compound	symmetry	system	functional	remark	result
o-phase Hf₀.₅Zr₀.₅O₂ with W(001) top and bottom electrodes and 6.0 added O per nm²	-	O atom (bonded to 1 W at 2.00 Å and 2 Zr at 2.09 to 2.12 Å; 3.4 Å from the defect's centre; 2.1 Å into the orthorhombic Hf0.5Zr0.5O2 from the electrode's outer plane that the polarization points towards) at C on O's site (in the electrode's outer plane that the polarization points towards) in a stack	PBEsol ΔSCF on r²SCAN geometries	atoms' shifts narrowly missed their lab check; one small model of the interface; the stack has a lower, rebuilt form; atoms move off their sites; the shift's zero is unsure by a few tenths of an eV	O 1s binding-energy shift relative to the defect-free orthorhombic Hf₀.₅Zr₀.₅O₂ mean line, 3–5.5 Å from the metal interface 0.04 eV; initial-state part of the O 1s shift (relative to the mean line 3 to 5.5 Å from the metal in the orthorhombic Hf0.5Zr0.5O2 without the defect) 0.57 eV; final-state (screening) part of the O 1s shift (relative to the mean line 3 to 5.5 Å from the metal in the orthorhombic Hf0.5Zr0.5O2 without the defect) -0.53 eV
amorphous In-Ga oxide (In:Ga = 1:2)	-	O atom (bonded to 1 In and 3 Ga; to 1 In and 2 Ga without the defect; 3.33 Å from the defect) at an O vacancy (charge +2; the missing O was bonded to 3 Ga; nearest metals Ga at 1.9 Å, Ga at 2.2 Å, Ga at 2.6 Å, In at 2.8 Å and Ga at 3.1 Å)	DFT (r2SCAN)	not checked against measurements; a learned potential made the glass; includes a lasting rearrangement of the glass; without the cell's charged background, about 0.2 eV higher per unit of positive charge; with the core hole its sign may differ	O 1s binding energy shift without final-state effects, relative to the O average in the defect-free film 0.01 eV; defect-induced initial-state shift in the O 1s binding energy of the same atom 0.18 eV
hydroxylated alpha-Al₂O₃ (0001) carrying 15.3 × 10¹⁴ bridging OH/cm²	-	band of the bend of OH bonded to two Al (the 2nd highest in wavenumber of 4 such; 2 modes per cell) at the reacting site after the step O-H* + MoF6 → O-MoF5* + HF, simulation cell of 1.4 nm²	DFT-PBEsol	not checked against measurements; the product may have lower forms; rough, from few k-points	infrared intensity per cell, sum of the two in-plane polarizations 840 km/mol
titanium disilicide	Cmcm	niobium interstitial migration, axes a < c < b	optB86b-vdW on r²SCAN geometries	not checked against measurements	migration barrier within the (010) plane 2.01 eV; migration energy for three-dimensional diffusion 3.20 eV; dissolution energy of Nb at the rate-limiting saddle point (reference: bulk niobium) 6.21 eV; true interstitial energy above the ground-state configuration on a host lattice site 0.84 eV; activation energy for migration as a true interstitial, with no stop on a host atom's site 2.24 eV
polar orthorhombic (Pca21) Hf0.5Zr0.5O2 with Ce on 6.25% of the cation sites	-	(001) film at +3% biaxial strain, one quasi-random Hf15Zr15Ce2O64 cell, lowest unconstrained path found for polarization reversal in 32 formula units	DFT (r2SCAN)	not checked against measurements; the path passes a structure below both polar states; its saddle is one of uniform reversal	switching barrier E_b 0.6 meV per formula unit
pristine β-Ga₂O₃(010)	-	C atom (bonded to H, 2 C and Hf) of intact adsorbed HfCp(NMe2)3, at a coverage of 0.73/nm²	PBEsol ΔSCF on r²SCAN+rVV10 geometries	its lab check passed, but had no case like this; the surface is metastable, as it has a lower form; partly dissociated, with a bond stretched by over 18%; a bond of the surface opens	BE(C 1s) relative to E_vac of the surface prior to adsorption (single-line experimental calibration) 289.50 eV
4H-SiC(0001), with one OH on each top Si atom	-	C atom (bonded to 3 H and Al; one of 3 alike) of intact adsorbed AlMe3, coverage 1.02 per nm²	r²SCAN+rVV10	an idealized termination	d_min(C–H) 1.09 Å; longest C–H bond length 1.10 Å; C-Al bond distance 1.97 Å; z coordinate relative to the highest non-hydrogen atom of the slab without adsorbate 2.7 Å
hafnon (hafnium silicate)	-	nitrogen replacing oxygen next to antisite silicon on the hafnium sublattice (N_O–Si_Hf), charge -2, spin 1/2, about C1 symmetry, nucleus: O with 1 Si at 1.59 Å and 1 Hf at 2.07 Å, 2.81 Å from the atom with the most spin	r²SCAN on HSE06 geometries	-	electric quadrupole interaction constant eQV_zz/h of O-17 -2.63 MHz; N↑ − N↓ in the atom's Voronoi cell 0.047 electrons
amorphous In-Zn mixed oxide with a molar In-to-Zn ratio of 2:1	-	O atom (neighbours In at 2.18 Å (which has 6 O), In at 2.18 Å (5 O), In at 2.19 Å (6 O), In at 2.30 Å (6 O)), defect-free, melt-quenched sample 1, broadened by 1 eV, energy scale aligned to the experimental peak of ZnO	r²SCAN with half a core hole	not checked against measurements; a learned potential made the glass	σ_peak (O K-edge absorption, 1st of 3 peaks) 1.63 Mb; absolute height of the 2nd of 3 peaks in the oxygen K-edge absorption spectrum 0.81 Mb; maximum cross-section of the 3rd of 3 peaks in the O K-edge absorption spectrum 0.47 Mb
luzonite-type Ga₃AlAs₄	-	copper replacing gallium (Cu_Ga), ordered phase of the alloy, optimal growth conditions for incorporation, chemical potentials of 0 eV (Cu) and -0.9 eV (Ga) relative to their elemental references	r²SCAN with HSE06 band edges	not checked against measurements	formation energy at the VBM for charge state 0 1.50 eV; formation energy at the VBM for charge state -2 2.47 eV
vacant O site near the interface of the HfO₂/SiO₂ stack on the (001) face of Si	-	2.8 Å inside the amorphous HfO₂ layer from interface 3 (second SiO₂/HfO₂ boundary), 4 Hf neighbours bonded	hybrid DFT (HSE06)	one site in one model; the defect moves or rebonds away from this site	total spin magnetisation in charge state +2 0.00 μ_B; nearest Hf–Hf spacing across the vacancy for q = +2 3.34 Å
Ge–Ge scission by HF in aqueous media (germanium modeled as the Ge(GeH₃)(OH)₂–GeH₃ cluster)	-	extra explicit waters: 6, etchant: 1 M, mechanism: associative	ωB97M-V/C-PCM//B3LYP-D4	this method missed its lab check; the change with temperature is unreliable; ωB97M-V's barriers for Ge and SiGe are far above those from measured etch rates	log10(k_Eyring/s⁻¹) per bond at 80 °C with 1 mol/L etchant -8.3
β-Si3N4(0001) with 6.0 NH2 and 6.0 NH per nm²	-	loss peak (mostly the scissor of NH2 bonded to Si) in the infrared difference spectrum (after less before, reacting groups only, field normal to the surface, 20 cm-1 line width) of the step N-HfCl3* + N2H4 → N-HfCl2(NHNH2)* + HCl (earlier: HfCl4 binds at N-H and loses Cl as HCl), 1.5 nm² cell	r²SCAN+rVV10	not checked against measurements; the product may have lower forms	IR band strength lost per cell, taken as that of one line with the same peak amplitude 22 km/mol
monolayer of MoS2, then modified (S replaced by F: 2.9 per nm²)	-	recoil ejection of MoF from the surface, kick along the outward normal to the group MoF as a whole with ligands that it shared with its neighbours, which has 5 Mo-S and 1 F-Mo bonds to the surface and whose Mo lies 1.53 Å below the highest atom, 1.40 nm² cell at 0 K, one trajectory after a recoil of 14.24 eV	r²SCAN molecular dynamics	-	potential energy gain after 117.69 fs 9.13 eV; potential energy gain after 142.1 fs 10.15 eV; potential energy gain after 168.25 fs 10.76 eV; potential energy gain after 204.14 fs 10.23 eV; potential energy gain after 249.91 fs 11.11 eV
amorphous Al2O3 on amorphous InGa3Zn2O8	-	O atom (bonded to 2 Al at 1.80 to 1.88 Å, 1 Ga at 1.86 Å and 1 Zn at 1.99 Å; 4.6 Å from the defect's centre; 0.1 Å into the amorphous Al2O3 from the interface) at an O vacancy (charge +2; 0.2 Å into the amorphous InGa3Zn2O8 from the interface) in a stack	hybrid DFT (HSE06)	one small model of the interface; includes a wider rearrangement of the stack	ground-state intrinsic atomic orbital charge q_IAO of O -0.94 e
Cl interstitial in amorphous Ga-Zn-O (Ga:Zn = 1:5)	-	at a site hosting a chloride anion at q = -1, Cl coordinated to two Zn (2.35 Å, 2.47 Å), E_F = E_C, ½Cl₂ reference	DFT (r2SCAN)	a learned potential made the glass; not checked against measurements; one site in one model; includes a lasting rearrangement of the glass	defect formation energy, q = -1 -1.01 eV